Simulation summary

Mo2W5Nb (space group #139), neutral Nb-on-Mo antisite defect, 32-atom supercell, elemental reference states by DFT (r2SCAN) => energy of formation -0.17 eV
Au2Ag (space group I41/amd), neutral Ag vacancy, 24-atom cell, Au-rich by PET-MAD-S 1.6 (machine-learned potential) => energy of formation 0.58 eV
SnGe2Si4 (space group Imm2), neutral Sn vacancy (next to 2 Ge and 2 Si), 28-atom cell, from the pure elements by DFT (r2SCAN) => energy of formation 2.77 eV
SnRh4Sc5 (space group #123), neutral Rh-on-Sn antisite defect, 40-atom supercell, elemental reference states by r2SCAN+rVV10 (remark: doubtful) => energy of formation -0.20 eV
ordered CaMg0.5Zn1.5 (space group #194), neutral Ca vacancy, 36-atom supercell, elemental reference states by DFT (r2SCAN) => energy of formation 1.38 eV
HfSnSi2O8 (space group Cmmm), neutral O vacancy (next to 2 Si), 24-atom cell, from the pure elements by MACE-MPA-0 (machine-learned potential) => energy of formation 5.68 eV
VMo (space group Fd-3m), neutral Mo vacancy, 32-atom cell, V-rich by PET-OMat-S (machine-learned potential) => energy of formation 3.39 eV
CsKZn2As2 (space group P-3m1), neutral Cu interstitial, 24-atom cell, from the pure elements by BLYP+D3(BJ) (remark: doubtful: it includes the strain energy of another functional's geometry) => energy of formation 2.38 eV
AlTiSr2O6 (space group #225), neutral O vacancy, 40-atom supercell, elemental reference states by DFT-PBEsol => energy of formation 0.31 eV
ordered In0.5Ga0.375Al0.125Sb (space group #6), neutral Sb vacancy (site 2 of 8), 32-atom supercell, elemental reference states by rSCAN (remark: doubtful: it includes the strain energy of another functional's geometry) => energy of formation 2.47 eV
Cu2Rh3Y (space group #191), neutral Y vacancy, 36-atom supercell, elemental reference states by r2SCAN+rVV10 (remark: doubtful: it includes the strain energy of another functional's geometry) => energy of formation 5.90 eV
ordered Rb1.5K0.5CuP (space group #6), neutral Rb vacancy (site 2 of 3), 32-atom supercell, elemental reference states by r2SCAN+rVV10 (remark: doubtful: it includes the strain energy of another functional's geometry) => energy of formation 1.22 eV
W4VCN4 (space group #156), neutral W vacancy (site 4 of 4), 40-atom supercell, elemental reference states by rev-vdW-DF2 (remark: doubtful: it includes the strain energy of another functional's geometry) => energy of formation -0.86 eV
Zr5P2S4 (space group #166), neutral S vacancy (6-fold site), 33-atom supercell, elemental reference states by r2SCAN+D3(BJ)-ATM => energy of formation 4.98 eV
SnHfSSe3 (space group #156), neutral S-on-Se antisite defect (site 1 of 6), 36-atom supercell, elemental reference states by r2SCAN+D3(BJ) => energy of formation -0.25 eV
V2NiF12 (space group #2), neutral F vacancy (site 3 of 6), 45-atom supercell, elemental reference states by r2SCAN+rVV10 (remark: doubtful: a label or description may not fit the structure that was computed) => energy of formation 3.12 eV
Sr3Ag8In3 (space group C2/m), neutral Ag vacancy (6-fold site), 28-atom cell, from the pure elements by DFT (r2SCAN) => energy of formation 0.45 eV
Ti2TaRu4Al (space group R3m), neutral Ta vacancy, 32-atom cell, from the pure elements by PET-OMat-S (machine-learned potential) => energy of formation 3.91 eV
In8P3As5 (space group P3m1), neutral As vacancy (site 4 of 5), 48-atom cell, from the pure elements by hybrid DFT (HSE06) (remark: doubtful: it includes the strain energy of another functional's geometry) => energy of formation 3.07 eV
Zn2NiRh (space group #225), neutral Rh vacancy, 32-atom supercell, elemental reference states by LAK (remark: doubtful: it includes the strain energy of another functional's geometry) => energy of formation 0.69 eV
ordered Ga0.625Al0.375P0.625As0.375 (space group #1), neutral Ga vacancy (site 1 of 5), 32-atom supercell, elemental reference states by DFT (r2SCAN) => energy of formation 3.23 eV
ordered SrAg2Sb0.5As1.5 (space group #115), neutral As vacancy (8-fold site), 30-atom supercell, elemental reference states by r2SCAN+SOC (remark: doubtful: it includes the strain energy of another functional's geometry) => energy of formation 0.12 eV
ZrV2MnO6 (space group #146), neutral Mn-on-Zr antisite defect, 40-atom supercell, elemental reference states by DFT (r2SCAN) => energy of formation 3.99 eV
SnPb3SeTe3 (space group #25), neutral Te self-interstitial, 32-atom supercell, elemental reference states by DFT (r2SCAN) => energy of formation 1.45 eV
ZnAuMg2Ba (space group #107), neutral Ba-on-Mg antisite defect, 25-atom supercell, elemental reference states by hybrid DFT (HSE06) (remark: doubtful: it includes the strain energy of another functional's geometry) => energy of formation 0.89 eV
Al4InAg3La2 (space group #115), neutral Ag-on-La antisite defect, 30-atom supercell, elemental reference states by DFT (r2SCAN) => energy of formation 3.64 eV
Sn2AuSb (space group #160), neutral Sn vacancy (site 1 of 2), 28-atom supercell, elemental reference states by hybrid DFT (HSE06) (remark: doubtful: it includes the strain energy of another functional's geometry) => energy of formation 0.07 eV
Na2BiInSe4 (space group P2/m), neutral Na-on-In antisite, 32-atom cell, from the pure elements by DFT (LDA) (remark: doubtful: it includes the strain energy of another functional's geometry) => energy of formation 0.89 eV
ZnNiCaSr (space group #160), neutral Zn-on-Ni antisite defect, 28-atom supercell, elemental reference states by SevenNet-l3i5 (machine-learned potential) => energy of formation -0.02 eV
ordered Cs1.5Rb0.5AuP (space group #6), neutral Au-on-Cs antisite defect (site 1 of 3), 32-atom supercell, elemental reference states by DFT (r2SCAN) => energy of formation 0.64 eV
HfCoAl5 (space group P4/mmm), neutral Hf-on-Al antisite (12-fold site), 28-atom cell, from the pure elements by DFT-PBEsol => energy of formation 0.80 eV
ordered In0.2Al0.8P0.4As0.6 (space group #119), neutral Al-on-As antisite defect (next to 4 Al), 30-atom supercell, elemental reference states by SevenNet-l3i5 (machine-learned potential) => energy of formation 2.95 eV